With r2SCAN on r2SCAN+rVV10 geometries, we obtain for a C atom (bonded to 2 H, C and S) of intact adsorbed EtSH on chlorinated rutile TiO2(110), with 2.6 terminal Cl and 2.6 bridging Cl per nm² (adsorbate coverage of 0.87 per nm²) a Bader charge of C (ground state) of -0.09 e, a Bader charge of C (with the core hole, counting its charge) of -1.09 e and an adsorbate's gain of Bader electrons with the core hole (which overstates the charge transfer) of 0.20.
Calculations on a C atom (in C4H11N2Sb; bonded to 2 H and N) of the adsorbed product of the step O-Sb(NMe2)2* + H → O-Sb(NMe2)(NMeCH2)* + H2 (earlier: Sb(NMe2)3 binds at O-H and loses NMe2 as HNMe2) on α-cristobalite SiO2(101) surface with 4.9 single silanol groups per nm² (adsorbate coverage of 0.61 per nm²) with r2SCAN on r2SCAN+rVV10 geometries (remark: the product may have lower forms) yield a Bader charge of C (ground state) of 0.37 e and a local spin moment of C (ground state) of 0.35 μB.
Calculations on a C atom (bonded to 2 H, O and C) of intact adsorbed EtOH on bare 2×2 adatom–rest-atom reconstructed (111) face of Si (adsorbate coverage of 0.65 per nm²) with r2SCAN on r2SCAN+rVV10 geometries (remark: the real surface's full reconstruction is left out) yield a Bader charge of C (ground state) of 0.42 e.
Calculations on a C atom (bonded to H and 2 O, and to O of the surface) of intact adsorbed HCOOH on bare (10-10) facet of hexagonal wurtzite ZnO (adsorbate coverage of 0.75 per nm²) with r2SCAN on r2SCAN+rVV10 geometries (remark: at best metastable, as a reacted form is lower) yield a Bader charge of C (ground state) of 1.57 e, a Bader charge of C (with the core hole, counting its charge) of 0.43 e and an adsorbate's gain of Bader electrons with the core hole (which overstates the charge transfer) of 0.65.
With r2SCAN on r2SCAN+rVV10 geometries, we obtain for a C atom (in C6H18N3Zr; bonded to 3 H and N; one of 6 alike) of the adsorbed product of the step O-H* + Zr(NMe2)4 → O-Zr(NMe2)3* + HNMe2 on chlorine-passivated α-Al2O3(0001), 5.1 terminal Cl + 5.1 bridging OH per nm² (adsorbate coverage of 0.73 per nm²) (remark: the product may have lower forms) a Bader charge of C (ground state) of 0.38 e, a Bader charge of C (with the core hole, counting its charge) of -0.75 e, an adsorbate's gain of Bader electrons with the core hole (which overstates the charge transfer) of 0.13 and a range of the initial-state C 1s shifts over the like atoms (highest less lowest) of 0.68 eV.
Calculations on a C atom (bonded to 3 F and C; one of 2 alike) of intact adsorbed hexafluoroacetylacetone (enol) on bare hexagonal La2O3(0001) (coverage 0.83 per nm²) with r2SCAN on r2SCAN+rVV10 geometries yield a Bader charge of C (ground state) of 1.81 e and a range of the initial-state C 1s shifts over the like atoms (highest less lowest) of 0.30 eV.
With r2SCAN on r2SCAN+rVV10 geometries, we obtain for a C atom (in C9H21O3Ti; bonded to 3 H and C; one of 6 alike) of the adsorbed product of the step Ti(OiPr)4 → Ti(OiPr)3* + OiPr* on bare monoclinic-phase HfO2 (-111) substrate (adsorbate coverage of 0.76 per nm²) (remark: the product may have lower forms) a Bader charge of C (ground state) of 0.07 e, a Bader charge of C (with the core hole, counting its charge) of -1.09 e, an adsorbate's gain of Bader electrons with the core hole (which overstates the charge transfer) of 0.12 and a range of the initial-state C 1s shifts over the like atoms (highest less lowest) of 0.36 eV.
Calculations on the C_i defect in elemental tantalum (Ta) (P4_2/mnm) (ground-state configuration, C adjacent to 7 Ta) with DFT (r2SCAN) yield a Bader charge of C of -1.81 e and a Bader volume of C of 11.1 Å³.
With DFT (r2SCAN), we obtain for Cu on Si's site in 4H-SiC (P63mc) (4H polytype, charge -3, on the Si site with 4 C at 1.89 to 1.90 Å) a Bader charge of C (mean over 4 atoms 2.0 Å from the defect's centre) of -2.64 e, a Bader charge of Si (mean over 7 atoms 3.0 Å from the defect's centre) of 2.77 e and a Bader charge of Si (mean over 4 atoms 3.1 Å from the defect's centre) of 2.77 e.
Calculations on a C atom (in CH3; bonded to 3 H, and to Ru of the surface) of reacted Hf(MeCp)2Me(OMe) (split into C13H17HfO (on O) and CH3 (on Ru)) on Ru(0001)-p(2×2)-O (θ = 1/4, hcp sites) (adsorbate coverage of 0.57 per nm²) with r2SCAN on r2SCAN+rVV10 geometries (remark: other products may be lower) yield a Bader charge of C (ground state) of -0.20 e, a Bader charge of C (with the core hole, counting its charge) of -1.12 e and an adsorbate's gain of Bader electrons with the core hole (which overstates the charge transfer) of 0.64.
Calculations on a C atom (bonded to 2 O, and to O and Zr of the surface) of intact adsorbed CO2 on bare monoclinic ZrO2(-111) (coverage 0.75 per nm²) with r2SCAN on r2SCAN+rVV10 geometries yield a Bader charge of C (ground state) of 2.30 e.